Simulation summary

Compound & Symmetry & System & Functional & Remark & Formation energy [eV] \\
\hline
Cd4Hg2Se5Te & P3m1 & neutral Hg vacancy (site 1 of 2), 48-atom cell, from the pure elements & r²SCAN & doubtful & 2.15 \\
Sn$_{3}$Ge$_{4}$Se$_{2}$Te$_{5}$ & No. 8 & neutral Ge monovacancy (V$_{\mathrm{Ge}}$) (site 1 of 4), 42-atom cell, from the pure elements & r²SCAN & - & 0.07 \\